Computed values

According to HSE06, MgNiO<sub>2</sub> (R-3m, no. 166) has a net magnetization of 0.5 Bohr magnetons per atom.
At the PBE level, RhCo<sub>2</sub>Ni (Pmm2, no. 25) shows a net magnetization of 1.2 Bohr magnetons per atom.
At the LDA level, IrFe (R-3m) shows a net magnetization of 0.0 Bohr magnetons per atom.
At the r2SCAN level, Fe<sub>6</sub>CdO<sub>8</sub> (I4/m, no. 87) shows a net magnetization of 0.0 Bohr magnetons per atom.
At the LDA level, Mn<sub>3</sub>Co<sub>3</sub>Sn<sub>2</sub> (Amm2, no. 38) (-3% isotropic strain within the (001) plane) shows a net magnetization of 1.1 Bohr magnetons per atom.
According to LDA+U, WTi<sub>2</sub>VO<sub>8</sub> (Pm, no. 6) has a net magnetization of 0.2 Bohr magnetons per atom.
According to PBEsol, AgMnO<sub>2</sub> (R-3m, no. 166) has a net magnetization of 0.6 Bohr magnetons per atom.
At the PBE+U level, Li<sub>3</sub>Fe<sub>2</sub>CoO<sub>6</sub> (C2/m, no. 12) shows a net magnetization of 0.0 Bohr magnetons per atom.